Calculated properties

Crystal	Symmetry	System	Theory	Result
MgCdO2	Cm, no. 8	p-type transport	HSE06 with spin–orbit coupling	Seebeck coefficient S at T = 600 K and doping concentration 1e+18 cm⁻³ 745 uV/K; Seebeck coefficient S at T = 600 K and doping concentration 1e+19 cm⁻³ 547 uV/K; Seebeck coefficient S at T = 600 K and doping concentration 1e+20 cm⁻³ 349 uV/K; Seebeck coefficient S at T = 600 K and doping concentration 1e+21 cm⁻³ 151 uV/K
KBaFeO3	Cmce, no. 64	-	r2SCAN+U	K a-axis RMS displacement at 298 K 0.144 angstrom; rms vibrational amplitude of K in the b direction at 298 K 0.128 angstrom; square root of the c-axis mean-square displacement (MSD) of K at 298 K 0.145 angstrom; Ba a-axis RMS displacement at 298 K 0.116 angstrom; rms vibrational amplitude of Ba in the b direction at 298 K 0.089 angstrom; square root of the c-axis mean-square displacement (MSD) of Ba at 298 K 0.087 angstrom